First-principles data

Crystal  Symmetry  Case  Functional  Remark  Result
tetragonal CaVNO2  I4/mcm  -  DFT-PBEsol  -  energy of formation -2.15 eV per atom
rhombohedral La2NiTiO6  R-3  -  DFT-PBEsol  not the ground state  energy of formation -2.91 eV per atom
Cr6O  P-31m  -  DFT-PBEsol  -  elastic constant C33 432.2 GPa; elastic constant C44 37.68 GPa; Poisson's ratio (Hill average) 0.398; longitudinal speed of sound in a polycrystal 6.923 km/s; transverse speed of sound in a polycrystal 2.854 km/s; elastic Debye temperature 437.9 K
orthorhombic Fe3CoPt2Ni2  Pmmm  +0.75% strain applied along the [100] axis  EAM (force field)  -  volume 11.7 Å³ per atom
SnPb2TeO4Br2  Amm2  +2.4% biaxial strain in the (100) plane  r2SCANh  -  calculated smallest direct gap 2.518 eV
tetragonal Ti3Pt4  I4/mmm  -  DFT-PBEsol  without LO-TO splitting  top optical phonon 272 cm⁻¹
monoclinic Mn7Ga2O6  C2/m  -  DFT-HSE06  -  calculated band gap 0.00 eV
orthorhombic Nb3Ru5Co4  Pmmm  -  DFT-r2SCAN  -  elastic Debye temperature 496.7 K
Pb3S2Te  P-3m1  P-3m1 order with 17% unlike pairs  DFT-HSE06  -  calculated band gap 0.78 eV
IrTeBr  P3m1  -  rev-vdW-DF2  -  hole mass (harmonic mean over directions) 0.767 m_e; shear modulus (Hill average) 18.72 GPa; Young's modulus (Hill average) 47.64 GPa; elastic constant C11 111.5 GPa; elastic constant C12 37.93 GPa
rhombohedral FeCo4Ga3  R-3m  -1% biaxial strain parallel to (0001)  DFT-PBEsol  -  density of states within about 0.2 eV of the Fermi level 0.454 states/eV per atom; spin polarisation near the Fermi level 46.27 %; largest spin moment on one atom 2.703 μB; energy relative to the unstrained cell 3.131 meV/atom; mean in-plane stress, positive in tension -4.303 GPa
monoclinic Ba2SrIn2As4  C2/m  -  PET-OMat-S (machine-learned potential)  -  lowest optical phonon at the zone centre (negative if imaginary) 46.68 cm⁻¹